When InP in No. 216 (sheared along [001] on (110), cell otherwise free to relax) is calculated with r2SCAN meta-GGA (remark: not checked against measurements), the shear strain (engineering) at peak stress is 27.1 %.